## third transition state in the aqueous cleavage of the B-O bond of B(OH)2-OSi(OH)3 (a cluster model of borosilicate glass) by acid hydrolysis with H3O⁺, 2 further explicit waters, etchant at 1 mol/L, associative path; at this point: B-O breaks and H transfer
B3LYP-D4/C-PCM results
interatomic distance r(B-O) for the bond to the departing group: 1.702 Å
imaginary frequency magnitude: 366 cm-1